Calculated properties

With DFT-r2SCAN, we obtain for trigonal C1 Mo1 V1 (space group P3m1) ((3,3) superlattice) a V/N of 12 Å³ per atom.

With SevenNet-l3i5 (machine-learned potential), we obtain for orthorhombic Cu3 Fe1 S2 Se2 (space group Cmm2) ((1,1) superlattice) a bulk modulus K of 29 GPa.